DFT results

Task: estimate the DFT (r2SCAN) result for a (010) slab of BaRuCoO$_5$ (C2/c) (9.3 Å thick film) (remark: doubtful).
Answer: surface energy γ 1.7 J/m^2